Simulation summary

Crystal; Space group; System; Method; Work function [eV]
ThHg2; P6_3/mmc; (10-12) facet; r2SCAN+rVV10; 3.8
KBaZn4As4; P4/mmm; (001) facet; r2SCAN+rVV10; 2.4
Dy3Sc2S7; C2/m; (31-1) facet; DFT-r2SCAN; 3.1
MnNi5; Cmmm; (131) facet; DFT-r2SCAN; 4.8
ScTi2O5; C2/c; (310) facet; DFT-r2SCAN; 3.6
HoSc4Mg5; P4/mmm; (105) surface; DFT-r2SCAN; 3.7
MgNiIn4; I4/mcm; (110) surface, no spin; r2SCAN+rVV10; 4.0
ditantalum boride; I4/mcm; (112) facet; DFT-r2SCAN; 3.4
Sc6TeSe2; P2_1/c; (10-4) facet; DFT-r2SCAN; 3.4
Ti2MnBe; Fm-3m; (331) facet, nonmagnetic calculation; DFT-r2SCAN; 4.0
InTe2; Cmcm; (011) facet; DFT-r2SCAN; 5.2
AcIr2In2; P4/nmm; (100) surface; r2SCAN+rVV10; 3.8
D022 NbNi3; -; (112) facet, nonmagnetic calculation; DFT-r2SCAN; 4.8
AgSn2Se3; P-3m1; (10-11) surface; r2SCAN+rVV10; 4.9
Ag8Cd; I4/mmm; (001) facet; DFT-r2SCAN; 4.1
Ti5GaSb3; P63/mcm; (0001) surface; DFT-r2SCAN; 3.6